First-principles data

[r2SCAN] TiRhIr6 (space group No. 225): interband ε2 (0.5 eV) = 122, interband ε2 (0.75 eV) = 88, interband ε2 (1 eV) = 57, interband ε2 (1.25 eV) = 55, interband ε2 (1.5 eV) = 45, interband ε2 (2 eV) = 45